Computed values

[SevenNet-l3i5 (machine-learned potential)] monoclinic CoGeNi3Si3 (space group No. 6): shear modulus (Hill average) = 43.28 GPa, Young's modulus (Hill average) = 119.9 GPa, Poisson's ratio (Hill average) = 0.385, longitudinal speed of sound in a polycrystal = 5.934 km/s, transverse speed of sound in a polycrystal = 2.568 km/s, elastic Debye temperature = 373.2 K
[PBEsol] vacancy-ordered double perovskite cesium hexachlorotungstate(IV): density of states within about 0.2 eV of the Fermi level = 1.301 states/eV per atom, shear modulus (Hill average) = 6.23 GPa, Young's modulus (Hill average) = 15.95 GPa, elastic constant C11 = 18.54 GPa, elastic constant C12 = 8.80 GPa, elastic constant C44 = 7.35 GPa